First-principles data

silicon carbide (SiC) (#186), Ga_Si at a 90° Si-core Shockley partial on the (0001) basal plane, 4H polytype, Burgers vector 1/3⟨1-100⟩, line along ⟨11-20⟩, glide plane (0001), core structure: glide set, with the single-period reconstruction, one defect per 12.3 Å of line
functional: r²SCAN
remark: not checked against measurements
ε(+1/0) − E_VBM,bulk at the core: 1.10 eV
ε(0/-1) − E_VBM,bulk at the core: 1.14 eV
charge transition level ε(0/-1) in the bulk, relative to the VBM: 0.13 eV

initially bare Ag(100), after adsorbing 18.1 O per nm², 1.33 nm² cell
functional: r²SCAN+rVV10
remark: a rebuilt layer, which a real surface needn't reach; the slab may be too thin
pre-modification mean Bader charge of surface Ag that becomes bonded to 2 added O: 0.01 e
average Bader charge on surface Ag atoms with 2 added O, after surface modification: 0.46 e
average initial length of the Ag–Ag back bonds left unbroken by the modification, for surface Ag atoms that bond to 2 added O: 2.880 Å
mean Ag–Ag back-bond length after modification, intact back bonds of surface Ag bonded to 2 added O: 3.110 Å